DFT results

Crystal, Space group, Method, ΔH_f [eV atom⁻¹]
Mn3BeO4, "P-43m, cubic", r2SCAN+U, -2.16